DFT results

hybrid DFT (HSE06) gives LiB6C (space group Amm2) a computed direct gap Eg^dir of 2.35 eV. hybrid DFT (HSE06) gives Bi2O5S (space group P1) a computed direct gap Eg^dir of 3.92 eV and a bandgap calculated with spin–orbit coupling (SOC) of 2.62 eV. HSE06+D3 predicts that BaGeP2 (space group I-42d) has a computed direct gap Eg^dir of 1.14 eV, a bandgap calculated with spin–orbit coupling (SOC) of 1.07 eV, a crystallographic density Dx of 4.63 g/cm3 and a decomposition energy ΔEd (compound minus competing phases) of 60 meV per atom. hybrid DFT (HSE06) gives VLi2KTe4 (space group I-42m) a computed direct gap Eg^dir of 1.11 eV and a bandgap calculated with spin–orbit coupling (SOC) of 0.97 eV. hybrid DFT (HSE06) gives In15CuO24 (space group R-3) a computed direct gap Eg^dir of 2.60 eV. hybrid DFT (HSE06) gives IrSiS (space group P21/c) a computed direct gap Eg^dir of 1.94 eV. hybrid DFT (HSE06) predicts that SrHgS2 (space group R-3m) has a computed direct gap Eg^dir of 3.78 eV and a bandgap calculated with spin–orbit coupling (SOC) of 3.13 eV. HSE06+D3 gives AlZn2CsTe4 (space group Ima2) a computed direct gap Eg^dir of 2.93 eV, a bandgap calculated with spin–orbit coupling (SOC) of 2.61 eV, a crystallographic density Dx of 4.64 g/cm3 and a decomposition energy ΔEd (compound minus competing phases) of 82 meV per atom. hybrid DFT (HSE06) gives Be2MgF6 (space group P43212) a computed direct gap Eg^dir of 9.43 eV, a crystallographic density Dx of 1.97 g/cm3 and a decomposition energy ΔEd (compound minus competing phases) of 43 meV per atom. hybrid DFT (HSE06) predicts that CuSi2BN4 (space group Pmn21) has a computed direct gap Eg^dir of 4.49 eV, a crystallographic density Dx of 4.54 g/cm3 and a decomposition energy ΔEd (compound minus competing phases) of 211 meV per atom. hybrid DFT (HSE06) predicts that CsGdZnSe3 (space group Cmcm) has a computed direct gap Eg^dir of 3.09 eV and a bandgap calculated with spin–orbit coupling (SOC) of 2.89 eV. r2SCANh predicts that PdSr2Se (space group R-3m) has a computed direct gap Eg^dir of 1.20 eV, a bandgap calculated with spin–orbit coupling (SOC) of 1.19 eV, a crystallographic density Dx of 4.92 g/cm3 and a decomposition energy ΔEd (compound minus competing phases) of 125 meV per atom. hybrid DFT (HSE06) gives BeCd2MgS4 (space group Pc) a computed direct gap Eg^dir of 3.36 eV, a bandgap calculated with spin–orbit coupling (SOC) of 3.35 eV, a crystallographic density Dx of 3.74 g/cm3 and a decomposition energy ΔEd (compound minus competing phases) of 31 meV per atom. hybrid DFT (HSE06) predicts that Sn3HgCa2As2Se2 (space group P-3m1) has a computed direct gap Eg^dir of 0.56 eV. HSE06+D3 predicts that Cd2SCl2 (space group P-3m1) has a computed direct gap Eg^dir of 3.18 eV, a bandgap calculated with spin–orbit coupling (SOC) of 3.01 eV, a crystallographic density Dx of 4.88 g/cm3 and a decomposition energy ΔEd (compound minus competing phases) of 26 meV per atom. hybrid DFT (HSE06) gives K3Bi2(AsO4)3 (space group C2/c) a computed direct gap Eg^dir of 4.95 eV and a bandgap calculated with spin–orbit coupling (SOC) of 4.25 eV. hybrid DFT (HSE06) gives RuAl3O6 (space group R3) a computed direct gap Eg^dir of 2.31 eV and a bandgap calculated with spin–orbit coupling (SOC) of 2.23 eV. hybrid DFT (HSE06) predicts that Au2SiS3 (space group Fmmm) has a computed direct gap Eg^dir of 2.40 eV. hybrid DFT (HSE06) gives KSbF6 (space group Ia-3) a computed direct gap Eg^dir of 7.86 eV. hybrid DFT (HSE06) gives AlLaSrGeO6 (space group F-43m) a computed direct gap Eg^dir of 5.22 eV and a bandgap calculated with spin–orbit coupling (SOC) of 5.21 eV. hybrid DFT (HSE06) predicts that V2TeO7 (space group Pca21) has a computed direct gap Eg^dir of 3.88 eV and a bandgap calculated with spin–orbit coupling (SOC) of 3.74 eV. hybrid DFT (HSE06) gives NaOH·H2O (space group P-1) a computed direct gap Eg^dir of 6.26 eV. Measurements on Rb3Sb (Fm-3m) find a band gap of 1.0 eV (cubic, Li3Bi type, p-type). hybrid DFT (HSE06) predicts that cubic Rb3Sb (space group Fm-3m) has a computed direct gap Eg^dir of 1.39 eV and a bandgap calculated with spin–orbit coupling (SOC) of 1.07 eV. hybrid DFT (HSE06) predicts that GdAg2RhC16N12 (space group Pm) has a computed direct gap Eg^dir of 2.08 eV. r2SCAN+rVV10 gives AgCuGeS3 (space group Cc) a computed direct gap Eg^dir of 0.46 eV. hybrid DFT (HSE06) gives AlInLi2TeSe3 (space group Pc) a computed direct gap Eg^dir of 2.87 eV. hybrid DFT (HSE06) predicts that TiAl3MgKSi2O12 (space group C2) has a computed direct gap Eg^dir of 5.12 eV. hybrid DFT (HSE06) gives SnGdI8O23F (space group P1) a computed direct gap Eg^dir of 3.93 eV. r2SCAN+rVV10 gives W3TeS5 (space group C2/m) a computed direct gap Eg^dir of 1.22 eV. hybrid DFT (HSE06) gives ordered InSb0.25As0.75 (space group Cmcm) a computed direct gap Eg^dir of 0.43 eV and a bandgap calculated with spin–orbit coupling (SOC) of 0.31 eV. hybrid DFT (HSE06) predicts that TiIn3Se3S2 (space group P3) has a computed direct gap Eg^dir of 0.51 eV and a bandgap calculated with spin–orbit coupling (SOC) of 0.47 eV. hybrid DFT (HSE06) gives ZnAg2Cl4 (space group Pnma) a computed direct gap Eg^dir of 3.49 eV.